DFT results

MnPd4Au3 (space group I4/mmm)
functional: r²SCAN
L* (CIELAB colour): 81
CIE 1976 a* coordinate: 1
CIE b*: 1
CIELAB chroma C*: 1

Rh5Sb (space group Cmmm)
functional: r²SCAN
L* (CIELAB colour): 85
CIE 1976 a* coordinate: 1
CIE b*: 2
CIELAB chroma C*: 2

Y3AgAl3Sn2 (space group P-62m)
functional: r²SCAN
L* (CIELAB colour): 78
CIE 1976 a* coordinate: 0.00
CIE b*: -1
CIELAB chroma C*: 1

MgPdIr2O6 (space group Cmmm)
functional: r²SCAN
L* (CIELAB colour): 55
CIE 1976 a* coordinate: -2
CIE b*: -11
CIELAB chroma C*: 11